First-principles data

Task: estimate the r2SCAN ΔSCF on r2SCAN+rVV10 geometries result for a surface Y atom (bonded to 6 O; 1.6 Å below the surface's top heavy atom; one of 13 alike) of hydroxylated cubic bixbyite Y2O3(111) (3.1 bridging OH/nm²) (remark: its lab check passed, but had no case like this; less sure for a transition metal in a compound).
Answer: EB(Y 3d5/2) − EB(substrate Y 3d5/2) 0.40 eV, Y 3d5/2 BE shift from the substrate line (initial-state part only) 0.40 eV and relaxation contribution to the Y 3d5/2 chemical shift with respect to the substrate peak 0.00 eV